{"formula": "Fe on W's site beside an adatom of H in free-standing monolayer 2H-WS2", "xc": "r2SCAN+rVV10", "remark": "not checked against measurements", "formation energy when neutral (from bcc Fe, H2 gas and bcc W) [eV]": 3.40}
{"formula": "free-standing 2H-MoS2 monolayer with Pt at the S site", "xc": "r2SCAN+rVV10", "remark": "not checked against measurements", "formation energy when neutral (from fcc Pt and α-S) [eV]": 3.28}
{"formula": "free-standing 2H-MoTe2 monolayer with Sc at the Mo site", "xc": "r2SCAN+rVV10", "remark": "not checked against measurements", "formation energy of the neutral defect relative to bulk hcp Sc and bulk bcc Mo [eV]": -0.83}
{"formula": "free-standing 2H-WSe2 monolayer with Ga at the W site", "xc": "DFT-HSE06", "remark": "a lower bound, as the guest's own compounds aren't counted; not checked against measurements", "uncharged-defect formation energy (W-rich, μ_Ga from solid Ga) [eV]": 3.89, "uncharged-defect formation energy (Se-rich, μ_Ga from solid Ga) [eV]": 1.95}